{"formula": "T-YTaO4", "sg": "I41/a", "case": "O vacancy", "xc": "HSE06", "remark": "further charges may be stable", "transition level above valence band (+2/+1) [eV]": 3.55, "transition level below conduction band (+2/+1) [eV]": 2.50, "transition level above valence band (+1/0) [eV]": 4.03, "transition level below conduction band (+1/0) [eV]": 2.02}
{"formula": "La3AlVS7(11-20) surface", "sg": "P6_3", "case": "top layer La, then LaS2, from the bulk band edges", "xc": "r²SCAN", "ionization energy [eV]": 3.17}